| crystal | space group | system | method | remark | result |
|---|---|---|---|---|---|
| LaPt | Cmcm | - | TASK | not checked against measurements | ballistic conductance per area (across the (001) plane) 0.803 ×10¹⁵ S/m²; ballistic conductance per area (across the (100) plane) 0.635 ×10¹⁵ S/m²; ballistic conductance per area (across the (010) plane) 0.552 ×10¹⁵ S/m²; ballistic conductance per area (across the (110) plane) 0.646 ×10¹⁵ S/m²; ballistic conductance per area (across the (101) plane) 0.751 ×10¹⁵ S/m²; ballistic conductance per area (across the (011) plane) 0.768 ×10¹⁵ S/m² |
| methylated amorphous SiO2 with 2.8 × 10¹⁴ Si-CH3/cm² and 1.4 × 10¹⁴ OH/cm² (SiOCH model) | - | reaction O-H* + Ru(tmm)(CO)3 → O-Ru(CO)3(tmm·H)* (Ru(tmm)(CO)3 = tricarbonyl(trimethylenemethane)ruthenium) at a full inhibitor layer of benzoic acid (bound by PhCOOH + OH* → C7H5O2* + H2O; 0.7 per nm²), lateral cell area: 1.45 nm² | r2SCAN+rVV10 | not checked against measurements; one patch of a glass that a learned potential made; the slab may have a lower form | transition-state energy (relative to the separated reactants) 1.27 eV; activation barrier (from the adsorbed state) 1.87 eV; shift of the transition-state energy by the inhibitor (inhibited less uninhibited surface, each at its best site) 0.82 eV; reaction energy (from the separated reactants to the adsorbed products) 0.39 eV |
| fluorinated β-Ga2O3(010), with 2.9 terminal F and 8.7 bridging F per nm² | - | band of the antisymmetric Ga-F stretch of F bonded to two Ga (mixed with the skeletal bend at Ga bonded to two F and three O; 4 modes per cell), 1.4 nm² cell | r2SCAN+rVV10 | noisy force constants | Cartesian force constant between the bond's two atoms (along the bond) 12.0 eV/Å²; share of the named motion in the band 79 % |
| bare Ru(0001) surface | - | C atom (bonded to 3 F and C) of intact adsorbed CF3COOH, at a coverage of 0.99/nm² | RPBE ΔSCF on r2SCAN+rVV10 geometries | not checked against measurements | core-level C 1s binding-energy shift (relative to C bonded to 3 F and C in gaseous CF3COOH, after adding the adsorbate-free surface's work function) -3.00 eV |
| gaseous TiS⁻ | - | doublet, anion of: titanium monosulfide | PBE0-D3(BJ)//ωB97X-D3(BJ) | - | electronic energy of the quartet relative to the doublet 0.30 eV |
| first intermediate in the aqueous cleavage of the Si-N bond of Si(OSiH3)2(OH)-NHSiH3 (a cluster model of silicon oxynitride) by water | - | 3 further explicit waters, in pure water, associative path; at this point: adduct | B3LYP-D4/C-PCM | - | Si-N distance (bond to the leaving group) 1.738 Å |
| Ti | P63/mmc | I2 stacking fault on (0001), under 2% tensile biaxial strain in the plane | RPBE on r2SCAN geometries | not checked against measurements | fault energy 314 mJ/m² |
| SiH3SiH2 adsorbed on I-precovered (6.5 nm⁻²) Si-terminated TaSi2(10-12) | - | simulation cell of 1.53 nm² in the surface plane | RPBE//rev-vdW-DF2 | the same calculation in rev-vdW-DF2 missed its lab check on clean surfaces; the surface itself rearranges; an adsorbed state may be short-lived; the search may have missed a lower arrangement of the layer | formation energy (against SiH4(g) and H2(g)) 1.88 eV; change in adsorption energy from the clean surface (positive if weaker) 2.34 eV |
| gas-phase silyl group transfer between Zn(CH3)2 and SiH4 producing Zn(SiH3)(CH3) and CH4 | - | - | ωB97X-D3(BJ) | - | reaction entropy at 298 K and 1 bar -0.2 J/(mol K); zero-point contribution to the reaction enthalpy 6.5 kJ/mol |
| amorphous In-Zn oxide (In:Zn = 5:1) | - | O atom (neighbours Zn at 2.07 Å (which has 5 O), In at 2.10 Å (4 O), In at 2.21 Å (5 O), In at 2.22 Å (5 O); 3.75 Å from the defect) at interstitial H (charge -1; as H on metal; nearest metals In at 1.9 Å, In at 1.9 Å, Zn at 2.8 Å, Zn at 2.9 Å and In at 3.1 Å) | r2SCAN | not checked against measurements; a learned potential made the glass; usually not the lowest form at this charge; includes a lasting rearrangement of the glass; without the cell's charged background, about 0.2 eV higher per unit of positive charge; with the core hole its sign may differ | initial-state O 1s binding-energy shift (relative to its element's mean in the defect-free film) -0.19 eV; initial-state O 1s binding-energy shift (relative to the same atom without the defect) -0.56 eV |
| cyclic CH(SiH)CHCHCHCH adsorbed on Si-terminated NbSi2(10-12) | - | - | rev-vdW-DF2 | - | shortest bond from adsorbate Si to surface Si 2.47 Å; shortest bond from adsorbate Si to surface Nb 2.58 Å; shortest bond from adsorbate H to surface Nb 1.90 Å; shortest bond from adsorbate C to surface Si 2.04 Å; Si-H bond length within the adsorbate 1.76 Å; Si-C bond length within the adsorbate 1.93 Å |
| aqueous cleavage of the Si-O bond of Si(OH)3-OCH3 (a cluster model of deposited SiO2) by F⁻ | - | 1 M etchant, 3 more waters treated explicitly, associative channel | r2SCAN-D4/SMD//B3LYP-D4 | this method missed its lab check | Gibbs energy barrier at 25 °C (largest rise from the reactants or any minimum reached first) 58.3 kJ/mol; log10 of the Eyring rate per bond in s⁻¹ (25 °C, 1 mol/L of etchant) 2.6 |